MgV4AlC2 in P-6m2 by PET-OMat-S (machine-learned potential) => bulk modulus 130 GPa
La2Cu2Al3Ga3 in C2 by r2SCAN => bulk modulus 88 GPa
Y2PoTe in P4/mmm by HSE06 => bulk modulus 62 GPa
RuIr8 in I4/mmm by PBEsol => bulk modulus 385 GPa
YIr2P2 in P4/nmm by PBEsol => bulk modulus 207 GPa
Cs4Te3Se3 in P1 by PET-OMAD-S+D3(BJ) (machine-learned potential) => bulk modulus 22 GPa
HfAsP in P4/nmm by PBEsol => bulk modulus 133 GPa
In3Se3S in R-3m by r2SCAN => bulk modulus 55 GPa